Computed values

We ran r2SCAN on AgTeSe4 (P2/c, no. 13) and found that its mean density of states in a window of roughly ±0.4 eV centred on E_F is 0.416 states/eV per atom.
We ran HSE12 on Ti3InN (Cmmm, no. 65) and found that its mean density of states in a window of roughly ±0.4 eV centred on E_F is 0.415 states/eV per atom.